{"compound": "Pb3SnSSe3", "space_group": "Cm", "method": "HSE06", "average volume per atom [Å³ per atom]": 28.3}
{"compound": "HgK2SiSe4", "space_group": "I-42m", "method": "HISS", "theoretical bandgap [eV]": 3.19}
{"compound": "Ti2Ru3P2", "space_group": "R3m", "method": "DD-PBE0", "theoretical bandgap [eV]": 0.56}
{"compound": "InPdAu4", "space_group": "C2/m", "method": "optB86b-vdW", "average DOS within approximately ±0.2 eV of the Fermi level [states/eV per atom]": 0.331}
{"compound": "BiInHgSe", "space_group": "R3m", "method": "r2SCAN", "average DOS within approximately ±0.2 eV of the Fermi level [states/eV per atom]": 0.072}
{"compound": "AlFrS2", "space_group": "C2/c", "system": "in the unit cell of FrGaS2", "method": "PBEsol", "εs": 8.1}
{"compound": "AlIn2Ga2N5", "space_group": "R-3m", "method": "r2SCAN", "formation energy [eV per atom]": -0.23}
{"compound": "AlGaBa2", "space_group": "R3m", "method": "r²SCAN-L", "average DOS within approximately ±0.2 eV of the Fermi level [states/eV per atom]": 0.603}